Relaxed structures from a DFT study of these cases:
- the C-Cl pair (interstitial C and Cl on Mo's site) in Mo (Im-3m); 108-site supercell
- interstitial C in Mo (Im-3m); 108-site supercell
- Cl on Mo's site in Mo (Im-3m); 108-site supercell

They can include metastable forms, forms that only their symmetry keeps from distorting, and reference structures, such as a clean host or a free molecule. Many lattices were held, and may come from another functional. Learned potentials proposed many of the starting structures, and made any amorphous part.

A supercell with interstitial C and Cl in place of Mo (1 C, 1 Cl and 107 Mo atoms), relaxed in r2SCAN:
109
Lattice="0 -9.4647 -9.4647 9.4647 -9.4647 0 -9.4647 -9.4647 0" pbc="T T T"
Mo 3.155 -22.084 -9.462
Mo -3.156 -18.93 -9.45
Mo 0.001 -18.93 -9.45
Mo -3.156 -15.774 -9.45
Mo 0.001 -15.774 -9.45
Mo 3.155 -12.62 -9.462
Cl 7.887 -17.352 -8.856
Mo 1.577 -23.662 -7.892
Mo -1.577 -23.61 -7.881
Mo -4.736 -20.511 -7.884
Mo -1.577 -20.509 -7.886
Mo 1.582 -20.511 -7.884
Mo 4.733 -20.506 -7.892
Mo -7.835 -17.352 -7.881
Mo -4.734 -17.352 -7.886
Mo -1.577 -17.352 -7.876
Mo 1.579 -17.352 -7.886
Mo 4.68 -17.352 -7.881
Mo -4.736 -14.193 -7.884
Mo -1.577 -14.195 -7.886
Mo 1.582 -14.193 -7.884
Mo 4.733 -14.198 -7.892
Mo -1.577 -11.094 -7.881
Mo 1.577 -11.042 -7.892
C 7.887 -17.352 -6.469
Mo 0.005 -22.097 -6.305
Mo -3.162 -18.936 -6.314
Mo 0.007 -18.936 -6.314
Mo 3.168 -18.934 -6.305
Mo 6.368 -18.872 -6.343
Mo -6.323 -15.769 -6.305
Mo -3.162 -15.768 -6.314
Mo 0.007 -15.768 -6.314
Mo 3.168 -15.769 -6.305
Mo 6.368 -15.832 -6.343
Mo 9.407 -15.832 -6.343
Mo -6.31 -12.62 -6.31
Mo -3.16 -12.607 -6.305
Mo 0.005 -12.607 -6.305
Mo 3.155 -12.62 -6.31
Mo 6.305 -12.632 -6.305
Mo 3.142 -9.47 -6.305
Mo -0.058 -9.407 -6.343
Mo -1.577 -17.352 -4.772
Mo -1.577 -20.513 -4.742
Mo 1.587 -20.516 -4.735
Mo -4.738 -17.352 -4.742
Mo 1.584 -17.352 -4.742
Mo 4.74 -17.352 -4.72
Mo -7.893 -14.202 -4.74
Mo -4.742 -14.188 -4.735
Mo -1.577 -14.191 -4.742
Mo 1.587 -14.188 -4.735
Mo 4.738 -14.202 -4.74
Mo 7.887 -14.205 -4.72
Mo 4.723 -11.051 -4.735
Mo -4.727 -11.037 -4.74
Mo -1.577 -11.035 -4.72
Mo 1.572 -11.037 -4.74
Mo 1.57 -7.887 -4.72
Mo -1.577 -7.887 -4.438
Mo 0 -22.084 -3.159
Mo -3.162 -18.937 -3.177
Mo 0.007 -18.937 -3.177
Mo 3.155 -18.929 -3.159
Mo -6.31 -15.774 -3.159
Mo -3.162 -15.767 -3.177
Mo 0.007 -15.767 -3.177
Mo 3.155 -15.774 -3.159
Mo -6.31 -12.62 -3.162
Mo -3.155 -12.62 -3.159
Mo 0 -12.62 -3.159
Mo 3.155 -12.62 -3.162
Mo 6.31 -12.619 -3.159
Mo 3.155 -9.465 -3.159
Mo 6.286 -15.751 -3.122
Mo -3.178 -9.488 -3.122
Mo 0.024 -9.488 -3.122
Mo 0.024 -6.286 -3.122
Mo -1.577 -17.352 -1.755
Mo 1.593 -17.352 -1.598
Mo -4.736 -14.193 -1.582
Mo -1.577 -14.182 -1.598
Mo 1.581 -14.193 -1.582
Mo 4.724 -14.189 -1.578
Mo -4.741 -11.051 -1.578
Mo 1.586 -11.051 -1.578
Mo 7.887 -11.058 -1.598
Mo -7.883 -11.046 -1.582
Mo -1.577 -11.043 -1.565
Mo 4.728 -11.046 -1.582
Mo -4.733 -7.887 -1.565
Mo 1.578 -7.887 -1.565
Mo 4.717 -7.887 -1.598
Mo -1.577 -4.732 -1.565
Mo 1.586 -4.724 -1.578
Mo -1.577 -7.887 -1.507
Mo -3.205 -15.724 -0.007
Mo 0.051 -15.724 -0.007
Mo -3.159 -12.612 -0.003
Mo 0.004 -12.612 -0.003
Mo -9.414 -9.515 -0.007
Mo -6.302 -9.469 -0.003
Mo 3.147 -9.469 -0.003
Mo 6.259 -9.515 -0.007
Mo -6.302 -6.305 -0.003
Mo 3.147 -6.305 -0.003
Mo -3.159 -3.163 -0.003
Mo 0.004 -3.163 -0.003

A supercell with interstitial C and Cl in place of Mo (1 C, 1 Cl and 107 Mo atoms), relaxed in r2SCAN:
109
Lattice="0 -9.4647 -9.4647 9.4647 -9.4647 0 -9.4647 -9.4647 0" pbc="T T T"
Mo -6.296 -22.078 -9.463
Mo -6.316 -18.926 -9.46
Mo 3.156 -15.769 -9.458
Mo 0.009 -12.62 -9.46
Mo -3.139 -22.098 -9.449
Mo -3.166 -18.945 -9.445
Mo 0.007 -18.933 -9.441
Mo -3.158 -15.773 -9.438
Mo 0.008 -15.77 -9.432
Mo 7.878 -17.369 -8.246
Mo -1.573 -23.651 -7.924
Mo 1.573 -23.642 -7.909
Mo -4.738 -20.515 -7.876
Mo -1.584 -20.5 -7.883
Mo 1.585 -20.506 -7.886
Mo 4.726 -20.512 -7.892
Mo -7.898 -17.356 -7.922
Mo -4.738 -17.358 -7.882
Mo -1.579 -17.35 -7.857
Mo 1.586 -17.352 -7.877
Mo 4.731 -17.351 -7.912
Mo -4.737 -14.191 -7.886
Mo -1.58 -14.19 -7.876
Mo 1.582 -14.193 -7.881
Mo 4.732 -14.199 -7.885
Mo -1.581 -11.054 -7.914
Mo 1.579 -11.043 -7.888
Mo 3.16 -22.072 -6.31
Mo -0.036 -22.036 -6.31
Mo -3.162 -18.936 -6.31
Mo 0.011 -18.931 -6.31
Mo 3.174 -18.923 -6.31
Mo 6.313 -18.923 -6.31
Mo -6.246 -15.787 -6.31
Mo -3.158 -15.767 -6.31
Mo 0.01 -15.768 -6.31
Mo 3.187 -15.769 -6.31
Mo 6.383 -15.818 -6.31
Cl -8.932 -15.674 -6.31
Mo -3.153 -12.606 -6.31
Mo 0.006 -12.6 -6.31
Mo 3.16 -12.618 -6.31
Mo 6.317 -12.646 -6.31
Mo -0.074 -9.459 -6.31
Mo 3.13 -9.465 -6.31
C -1.616 -7.939 -6.31
Mo -1.579 -17.35 -4.762
Mo -1.584 -20.5 -4.736
Mo 1.585 -20.506 -4.734
Mo -4.738 -17.358 -4.737
Mo 1.586 -17.352 -4.743
Mo 4.731 -17.351 -4.708
Mo -7.892 -14.177 -4.71
Mo -4.737 -14.191 -4.734
Mo -1.58 -14.19 -4.744
Mo 1.582 -14.193 -4.738
Mo 4.732 -14.199 -4.734
Mo 7.891 -14.186 -4.696
Mo -1.581 -11.054 -4.706
Mo 4.727 -11.051 -4.744
Mo -4.739 -11.047 -4.727
Mo 1.579 -11.043 -4.732
Mo 1.567 -7.892 -4.697
Mo -1.587 -7.904 -4.373
Mo 0.007 -18.933 -3.179
Mo -3.158 -15.773 -3.181
Mo 0.008 -15.77 -3.188
Mo 3.156 -15.769 -3.161
Mo -9.459 -12.62 -3.155
Mo 0.009 -12.62 -3.16
Mo 3.169 -12.613 -3.156
Mo 6.326 -12.634 -3.171
Mo -6.304 -9.468 -3.154
Mo 3.149 -9.461 -3.159
Mo 6.299 -9.48 -3.174
Mo -6.308 -12.613 -3.147
Mo -3.16 -12.617 -3.149
Mo -3.179 -9.489 -3.109
Mo 0.029 -9.49 -3.104
Mo -3.179 -6.283 -3.103
Mo 3.156 -6.305 -3.147
Mo -0.004 -6.291 -3.041
Mo -1.588 -17.362 -1.695
Mo 1.585 -17.355 -1.605
Mo -4.739 -14.195 -1.583
Mo -1.582 -14.191 -1.615
Mo 1.587 -14.187 -1.591
Mo 4.726 -14.195 -1.572
Mo -4.742 -11.051 -1.567
Mo -1.581 -11.053 -1.555
Mo 4.722 -11.051 -1.588
Mo 7.884 -11.053 -1.6
Mo -7.89 -11.048 -1.586
Mo 1.575 -11.048 -1.569
Mo -4.741 -7.886 -1.555
Mo 4.724 -7.886 -1.599
Mo 1.587 -4.723 -1.564
Mo -1.588 -7.898 -1.46
Mo 1.585 -7.891 -1.55
Mo -1.582 -4.726 -1.54
Mo -0.004 -15.756 -0.114
Mo -3.179 -15.747 -0.052
Mo -9.436 -9.49 -0.051
Mo 3.156 -15.769 -0.008
Mo 0.006 -12.62 0
Mo 3.157 -12.613 -0.008
Mo 6.304 -12.617 -0.006
Mo 3.161 -9.468 -0.001
Mo 6.286 -9.489 -0.046

A supercell with interstitial C and Cl in place of Mo (1 C, 1 Cl and 107 Mo atoms), relaxed in r2SCAN:
109
Lattice="0 -9.4647 -9.4647 9.4647 -9.4647 0 -9.4647 -9.4647 0" pbc="T T T"
Mo -3.161 -22.082 -9.462
Mo 0.002 -22.08 -9.463
Mo 3.155 -18.936 -9.461
Mo 3.155 -15.768 -9.461
Mo -3.161 -12.622 -9.462
Mo 0.002 -12.623 -9.463
Mo -3.162 -18.93 -9.438
Mo -0.001 -18.936 -9.423
Mo -3.162 -15.774 -9.438
Mo -0.001 -15.768 -9.423
Mo 7.884 -17.352 -8.237
Mo -7.917 -17.352 -7.974
Mo -1.56 -23.676 -7.896
Mo 1.583 -23.662 -7.892
Mo -4.737 -20.512 -7.881
Mo -1.581 -20.524 -7.886
Mo 1.589 -20.511 -7.881
Mo 4.747 -20.508 -7.892
Mo -4.746 -17.352 -7.88
Mo -1.577 -17.352 -7.855
Mo 1.592 -17.352 -7.877
Mo 4.74 -17.352 -7.906
Mo -4.737 -14.192 -7.881
Mo -1.581 -14.18 -7.886
Mo 1.589 -14.193 -7.881
Mo 4.747 -14.196 -7.892
Mo -1.56 -11.028 -7.896
Mo 1.583 -11.042 -7.892
Mo -0.032 -25.235 -6.347
Mo -0.003 -22.088 -6.314
Mo -3.16 -18.942 -6.315
Mo 0.007 -18.934 -6.307
Mo 3.178 -18.928 -6.31
Mo -6.344 -15.773 -6.315
Mo -3.16 -15.762 -6.315
Mo 0.007 -15.77 -6.307
Mo 3.178 -15.776 -6.31
Mo 6.351 -15.81 -6.309
Mo -6.303 -12.618 -6.314
Mo -3.15 -12.598 -6.305
Mo -0.003 -12.616 -6.314
Mo 3.162 -12.621 -6.314
Mo 6.315 -12.641 -6.305
Mo -0.032 -9.469 -6.347
Mo 3.121 -9.466 -6.315
Mo -3.114 -9.429 -6.309
C -1.507 -7.887 -6.28
Mo -1.573 -17.352 -4.76
Mo -1.578 -20.515 -4.74
Mo 1.587 -20.509 -4.741
Mo -4.656 -17.352 -4.739
Mo 1.593 -17.352 -4.742
Mo 4.739 -17.352 -4.708
Mo -4.74 -14.189 -4.738
Mo -1.578 -14.189 -4.74
Mo 1.587 -14.195 -4.741
Mo 4.737 -14.201 -4.733
Mo 7.891 -14.203 -4.706
Mo -7.913 -14.15 -4.734
Mo 1.552 -11.089 -4.734
Mo -4.727 -11.038 -4.733
Mo -1.574 -11.036 -4.706
Mo 4.725 -11.05 -4.738
Cl 1.994 -7.887 -4.74
Mo -1.587 -7.887 -4.338
Mo -0.002 -22.068 -3.155
Mo -3.158 -18.939 -3.174
Mo 0.001 -18.931 -3.184
Mo 3.15 -18.933 -3.158
Mo -3.158 -15.765 -3.174
Mo 0.001 -15.772 -3.184
Mo 3.15 -15.771 -3.158
Mo -6.306 -12.619 -3.152
Mo -3.158 -12.621 -3.161
Mo -0.002 -12.636 -3.155
Mo 3.159 -12.62 -3.152
Mo 6.307 -12.618 -3.161
Mo 3.141 -9.469 -3.158
Mo 3.141 -6.306 -3.158
Mo 6.274 -15.744 -3.095
Mo -3.191 -9.495 -3.095
Mo 0.019 -9.511 -3.075
Mo 0.019 -6.264 -3.075
Mo -1.577 -17.352 -1.684
Mo 1.586 -17.352 -1.607
Mo -4.744 -14.192 -1.587
Mo -1.583 -14.182 -1.59
Mo 1.589 -14.188 -1.59
Mo 4.736 -14.182 -1.562
Mo -7.876 -11.051 -1.59
Mo -4.729 -11.057 -1.562
Mo 7.881 -11.057 -1.59
Mo -1.566 -11.038 -1.563
Mo 1.584 -11.046 -1.57
Mo 4.721 -11.047 -1.587
Mo -4.741 -7.887 -1.555
Mo 4.719 -7.887 -1.597
Mo -1.566 -4.737 -1.563
Mo 1.584 -4.728 -1.57
Mo -1.581 -7.887 -1.459
Mo 1.551 -7.887 -1.514
Mo 0.02 -18.961 -0.07
Mo -3.184 -15.751 -0.054
Mo 0.02 -15.743 -0.07
Mo 6.281 -9.488 -0.054
Mo 3.16 -15.767 0
Mo 3.147 -12.619 0
Mo -6.305 -9.472 0
Mo 3.147 -3.156 0
